Calculated properties

Ta2NbN3 in P-6, +2% biaxial strain in the (10-10) plane, other dimensions held
functional: revTPSS
remark: doubtful: the average over energy may be far from the value at the Fermi level itself, and can even change the other way
DOS within ~0.2 eV of EF: 0.111 states/eV per atom

1T-NbTe2 in P-3m1, +3.38% shear strain between [1-100] and [0001]
functional: optB88-vdW
DOS within ~0.2 eV of EF: 0.706 states/eV per atom
mean Fermi speed: 4.085 10⁵ m/s
total energy per atom referenced to zero strain: 1.307 meV atom⁻¹
τ_shear: 0.422 GPa

Ti4WCN4 in Imm2
functional: r²SCAN
DOS within ~0.2 eV of EF: 0.440 states/eV per atom

Ni3Cu3Sn2 in Pm, -3% uniaxial strain along [001]
functional: revTPSS
DOS within ~0.2 eV of EF: 0.505 states/eV per atom